Compound; Symmetry; Theory; Remark; Result
Pb2SnZnS4; #6; r²SCAN; -; orientationally averaged effective hole mass (harmonic average) 0.653 m_0
Mg2BiSbO6; #148; PBEsol+U+D3(BJ); -; "orientationally averaged effective hole mass (harmonic average) 2.158 m_0; G_VRH 78.63 GPa; polycrystalline Young's modulus (Hill) 201.0 GPa; elastic stiffness c11 266.9 GPa; elastic stiffness c12 103.6 GPa"
BaZrN2; #122; GLLB-SC; -; orientationally averaged effective hole mass (harmonic average) 1.035 m_0
HgBeC4N4S4; #82; vdW-DF3-opt1; -; orientationally averaged effective hole mass (harmonic average) 2.160 m_0
LaPdSb; #216; WC; -; orientationally averaged effective hole mass (harmonic average) 0.177 m_0
As4SeS; P-1; r2SCAN+rVV10; doubtful: the gap is so narrow that the bands may be inverted; orientationally averaged effective hole mass (harmonic average) 0.713 m_0
CuGaSeS; #9; PBEsol+U; -; orientationally averaged effective hole mass (harmonic average) 0.264 m_0
Hf2Ir2BiSb; #115; GGA-PBEsol; doubtful: the gap is so narrow that the bands may be inverted; orientationally averaged effective hole mass (harmonic average) 0.142 m_0